WC-type NbN(11-20), t_film = 8.8 Å | PBEsol | nearest-neighbor distance averaged over all atoms: 2.141 Å | film thickness t from the outermost nuclear positions: 7.152 Å | shortest interatomic distance: 2.043 Å
body-centered cubic Au(001), t_film = 14.9 Å | PBE | nearest-neighbor distance averaged over all atoms: 2.845 Å | film thickness t from the outermost nuclear positions: 13.10 Å | shortest interatomic distance: 2.821 Å
half-Heusler MgNiBi (F-43m), (110) surface, 11.1 Å film | PBE | nearest-neighbor distance averaged over all atoms: 2.649 Å | film thickness t from the outermost nuclear positions: 9.051 Å | shortest interatomic distance: 2.543 Å
Sc4AlInN6(010) (C2/m, no. 12), t_film = 9.4 Å | r2SCAN | nearest-neighbor distance averaged over all atoms: 2.066 Å | film thickness t from the outermost nuclear positions: 7.732 Å | shortest interatomic distance: 1.927 Å
ZnSnN2 (R3m), (11-20) surface, 5.1 Å film | PBE | nearest-neighbor distance averaged over all atoms: 1.982 Å | film thickness t from the outermost nuclear positions: 3.534 Å | shortest interatomic distance: 1.938 Å
beta-cristobalite SiO2 (I-42d), (110) surface, 5.3 Å film | PBEsol | nearest-neighbor distance averaged over all atoms: 1.629 Å | film thickness t from the outermost nuclear positions: 2.064 Å | shortest interatomic distance: 1.617 Å
CsKSnCl6(110) (F-43m, no. 216), t_film = 3.7 Å | PBE | nearest-neighbor distance averaged over all atoms: 2.677 Å | film thickness t from the outermost nuclear positions: 3.477 Å | shortest interatomic distance: 2.472 Å
B27 FeB(010), t_film = 5.9 Å | PBE | nearest-neighbor distance averaged over all atoms: 1.920 Å | film thickness t from the outermost nuclear positions: 4.351 Å | shortest interatomic distance: 1.760 Å
M-type LuTaO4(010), t_film = 5.4 Å | PBE | nearest-neighbor distance averaged over all atoms: 1.919 Å | film thickness t from the outermost nuclear positions: 4.662 Å | shortest interatomic distance: 1.875 Å
HfSiTe4(110) (Cmc21, no. 36), t_film = 3.8 Å | PBE | nearest-neighbor distance averaged over all atoms: 2.634 Å | film thickness t from the outermost nuclear positions: 4.380 Å | shortest interatomic distance: 2.546 Å
TiNiGe(010) (Pnma, no. 62), t_film = 3.7 Å | PBEsol | nearest-neighbor distance averaged over all atoms: 2.356 Å | film thickness t from the outermost nuclear positions: 2.397 Å | shortest interatomic distance: 2.330 Å
Cs3BrI2(100) (Cmmm, no. 65), t_film = 12.6 Å | PBEsol | nearest-neighbor distance averaged over all atoms: 3.752 Å | film thickness t from the outermost nuclear positions: 9.594 Å | shortest interatomic distance: 3.686 Å
SrZrAl2Ge2(010) (Imm2, no. 44), t_film = 4.2 Å | PBE | nearest-neighbor distance averaged over all atoms: 2.670 Å | film thickness t from the outermost nuclear positions: 3.095 Å | shortest interatomic distance: 2.482 Å
Al5N3As2(100) (I-4m2, no. 119), t_film = 3.5 Å | PBE | nearest-neighbor distance averaged over all atoms: 1.996 Å | film thickness t from the outermost nuclear positions: 4.163 Å | shortest interatomic distance: 1.818 Å
PbGe (F-43m), (110) surface, 6.8 Å film | PBE | nearest-neighbor distance averaged over all atoms: 2.801 Å | film thickness t from the outermost nuclear positions: 5.299 Å | shortest interatomic distance: 2.793 Å
fcc Pd(111), t_film = 11.2 Å | PBEsol | nearest-neighbor distance averaged over all atoms: 2.734 Å | film thickness t from the outermost nuclear positions: 8.941 Å | shortest interatomic distance: 2.731 Å
Ta2VC3(110) (I4/mmm, no. 139), t_film = 6.6 Å | PBE | nearest-neighbor distance averaged over all atoms: 2.105 Å | film thickness t from the outermost nuclear positions: 4.563 Å | shortest interatomic distance: 1.969 Å
ReSTe(001) (F-43m, no. 216), t_film = 15.0 Å | PBEsol | nearest-neighbor distance averaged over all atoms: 2.466 Å | film thickness t from the outermost nuclear positions: 13.20 Å | shortest interatomic distance: 2.273 Å
NaAlAsI(110) (Fmmm, no. 69), t_film = 11.7 Å | PBE | nearest-neighbor distance averaged over all atoms: 2.657 Å | film thickness t from the outermost nuclear positions: 10.96 Å | shortest interatomic distance: 2.355 Å
BaFe2PAs(100) (I4mm, no. 107), t_film = 5.7 Å | PBEsol (remark: doubtful) | nearest-neighbor distance averaged over all atoms: 2.395 Å | film thickness t from the outermost nuclear positions: 4.290 Å | shortest interatomic distance: 2.095 Å
NbSiC2 (R3m), (11-20) surface, 9.6 Å film | PBE | nearest-neighbor distance averaged over all atoms: 1.916 Å | film thickness t from the outermost nuclear positions: 8.171 Å | shortest interatomic distance: 1.815 Å
Cd2SSe (P4/mmm), (110) surface, 5.5 Å film | LDA | nearest-neighbor distance averaged over all atoms: 2.636 Å | film thickness t from the outermost nuclear positions: 3.217 Å | shortest interatomic distance: 2.556 Å
Ca2SnGe(010) (Amm2, no. 38), t_film = 7.0 Å | r2SCAN | nearest-neighbor distance averaged over all atoms: 2.884 Å | film thickness t from the outermost nuclear positions: 5.032 Å | shortest interatomic distance: 2.675 Å
MgCd3SSe3(11-20) (R3m, no. 160), t_film = 6.4 Å | PBEsol | nearest-neighbor distance averaged over all atoms: 2.527 Å | film thickness t from the outermost nuclear positions: 4.697 Å | shortest interatomic distance: 2.460 Å
Pb2CGe (R3m), (11-20) surface, 4.1 Å film | PBE | nearest-neighbor distance averaged over all atoms: 2.358 Å | film thickness t from the outermost nuclear positions: 3.326 Å | shortest interatomic distance: 2.213 Å
NaTl-type LiAl(110), t_film = 11.2 Å | PBE | nearest-neighbor distance averaged over all atoms: 2.722 Å | film thickness t from the outermost nuclear positions: 9.342 Å | shortest interatomic distance: 2.662 Å
W2GeSi (P-6m2), (11-20) surface, 7.8 Å film | PBEsol | nearest-neighbor distance averaged over all atoms: 2.488 Å | film thickness t from the outermost nuclear positions: 6.845 Å | shortest interatomic distance: 2.435 Å
chalcopyrite LiInSe2(110), t_film = 4.2 Å | PBEsol | nearest-neighbor distance averaged over all atoms: 2.568 Å | film thickness t from the outermost nuclear positions: 2.503 Å | shortest interatomic distance: 2.538 Å
WMo2S6 (Cm, no. 8), 2D form, 3L | PBE+D3(BJ) | nearest-neighbor distance averaged over all atoms: 2.402 Å | thickness excluding van der Waals radii: 15.19 Å | average spacing between adjacent layers: 6.024 Å
FeCo2Se4 (C2/m), (001) surface, 10.7 Å film | PBE | nearest-neighbor distance averaged over all atoms: 2.270 Å | film thickness t from the outermost nuclear positions: 9.723 Å | shortest interatomic distance: 2.203 Å
TaTe4(100) (P4/mcc, no. 124), t_film = 13.2 Å | PBE | nearest-neighbor distance averaged over all atoms: 2.896 Å | film thickness t from the outermost nuclear positions: 10.87 Å | shortest interatomic distance: 2.863 Å
Fe2CoNi (P4/mmm), (110) surface, 6.2 Å film | PBE | nearest-neighbor distance averaged over all atoms: 2.411 Å | film thickness t from the outermost nuclear positions: 4.184 Å | shortest interatomic distance: 2.354 Å